Computed values

H adatom on free-standing monolayer 2H-MoS2 by rev-vdW-DF2 -> thermodynamically stable charge state with the Fermi level at mid-gap 1 e
vacancy V_W in free-standing ML 2H-WSe2 (2% tensile biaxial strain) by HSE06 (remark: a charge is only barely stable) -> thermodynamically stable charge state with the Fermi level at mid-gap 0.00 e, highest stable charge state 1 e, most negative stable charge state -1 e
Zr substitutional at the W site of freestanding single-layer 2H-WTe2 by r²SCAN+rVV10 -> thermodynamically stable charge state with the Fermi level at mid-gap -1 e
free-standing 2H-MoTe2 monolayer containing Ta_Mo beside V_Te by HSE06 -> thermodynamically stable charge state with the Fermi level at mid-gap -1 e, highest stable charge state 0.00 e, most negative stable charge state -1 e
Cl substitutional at the S site of freestanding single-layer 2H-WS2 by rev-vdW-DF2 -> thermodynamically stable charge state with the Fermi level at mid-gap 1 e
As substitutional at the Se site of freestanding single-layer 2H-MoSe2 by r²SCAN+rVV10 -> thermodynamically stable charge state with the Fermi level at mid-gap -1 e
Au on Pt's site beside a vacancy of Se in free-standing monolayer 1T-PtSe2 by HSE06 -> thermodynamically stable charge state with the Fermi level at mid-gap 0.00 e, highest stable charge state 1 e, most negative stable charge state -1 e
adsorbed Ge adatom on a free-standing single puckered layer of GeS by rev-vdW-DF2 -> thermodynamically stable charge state with the Fermi level at mid-gap 0.00 e
an adatom of Ti on the S face on free-standing monolayer WSSe (Janus 2H) by rev-vdW-DF2 -> thermodynamically stable charge state with the Fermi level at mid-gap 0.00 e
silver atom replacing tin in a free-standing SnO monolayer by dielectric-dependent range-separated hybrid r²SCAN -> thermodynamically stable charge state with the Fermi level at mid-gap -1 e, highest stable charge state 1 e, most negative stable charge state -1 e
C on Sb's site in free-standing monolayer antimonene (buckled honeycomb) by dielectric-dependent range-separated hybrid r²SCAN -> thermodynamically stable charge state with the Fermi level at mid-gap 0.00 e, highest stable charge state 1 e, most negative stable charge state -1 e
an adatom of N on free-standing monolayer 1T-HfS2 by dielectric-dependent range-separated hybrid r²SCAN (remark: a further charge may be stable) -> thermodynamically stable charge state with the Fermi level at mid-gap 0.00 e, highest stable charge state 1 e, most negative stable charge state -1 e
C atom at an interstitial site inside a suspended 1T-SnS2 monolayer by r²SCAN+rVV10 -> thermodynamically stable charge state with the Fermi level at mid-gap 1 e
single Al atom adsorbed on free-standing pentagonal PdSe2 monolayer by rev-vdW-DF2 -> thermodynamically stable charge state with the Fermi level at mid-gap 0.00 e
Re-for-B substitution in a suspended h-BN monolayer by r²SCAN+rVV10 -> thermodynamically stable charge state with the Fermi level at mid-gap 0.00 e
Al atom adsorbed on the surface of a freestanding 1T-ZrSe2 monolayer by rev-vdW-DF2 (remark: a further charge may be stable) -> thermodynamically stable charge state with the Fermi level at mid-gap 1 e
substrate-free 1L-InSe with one adsorbed Li atom by dielectric-dependent range-separated hybrid r²SCAN -> thermodynamically stable charge state with the Fermi level at mid-gap 1 e, highest stable charge state 1 e, most negative stable charge state -1 e